Computed values

| compound | symmetry | case | functional | remark | result |
|---|---|---|---|---|---|
| Ba₃Mg₂(1 1 0) | P4/mmm | 6.0 Å film | GGA-PBEsol | - | N(E) within ~0.2 eV of EF 1.375 states/eV per atom |
| KRh₂P₂(1 0 1) | I4/mmm | 7.4 Å film | r²SCAN | - | N(E) within ~0.2 eV of EF 0.669 states/eV per atom |
| C40 TaGe₂ | - | - | GGA-PBEsol | - | N(E) within ~0.2 eV of EF 0.365 states/eV per atom |
| Nb₂WS₄Se₂ | Cm | two-dimensional structure, 2 layers | BEEF-vdW | - | N(E) within ~0.2 eV of EF 0.695 states/eV per atom |
| TaNiGe(1 0 0) | Pnma | 12.4 Å film | DFT-LDA | - | N(E) within ~0.2 eV of EF 0.844 states/eV per atom |
| Cu₃Sn(1 1 1) | Pm3̄m | 8.8 Å film | r²SCAN | - | N(E) within ~0.2 eV of EF 0.411 states/eV per atom |
| Co₅BSi₂(1 0 1) | I4/mcm | 9.6 Å film | r²SCAN | - | N(E) within ~0.2 eV of EF 0.494 states/eV per atom; spin polarisation of the electronic states near the Fermi level -28.18 %; max. atomic spin moment ms 1.498 Bohr magnetons |
| VPd | P4/nmm | - | HSE | - | N(E) within ~0.2 eV of EF 0.761 states/eV per atom |
| Sc4Pd2Al | R-3m | (0001) surface, 14.7 Å film | r²SCAN | - | N(E) within ~0.2 eV of EF 0.610 states/eV per atom |
| SrRuIrSi2 | I-4m2 | (100) surface, 6.2 Å film | MVS | - | N(E) within ~0.2 eV of EF 0.514 states/eV per atom |
| PtAg₂Cu₃(1 1 0) | Pmmm | 6.6 Å film | rMS-RPBEl | - | N(E) within ~0.2 eV of EF 0.347 states/eV per atom |
| Fe₃Pt₂(1 0 1) | I4/mmm | 7.9 Å film | GGA-PBEsol | - | N(E) within ~0.2 eV of EF 0.867 states/eV per atom; spin polarisation of the electronic states near the Fermi level -48.82 %; max. atomic spin moment ms 3.022 Bohr magnetons |
| CaCu₂Si(101̄0) | P6₃/mmc | 10.5 Å film | WC | doubtful | N(E) within ~0.2 eV of EF 0.457 states/eV per atom |
| Au4Ag5In | - | (100) film, about 7 Å thick (on the ordered crystal's own axes), with Pt for the outermost Ag | vdW-DF-C09 | doubtful | N(E) within ~0.2 eV of EF 0.272 states/eV per atom |
| Pd₅Ag | - | thin film exposing the (010) face, about 12 Å thick | r²SCAN | - | N(E) within ~0.2 eV of EF 1.339 states/eV per atom |
| AuInSn | F4̄3m | - | r²SCAN | - | N(E) within ~0.2 eV of EF 0.317 states/eV per atom; average band velocity magnitude at EF 11.32 10⁵ m/s |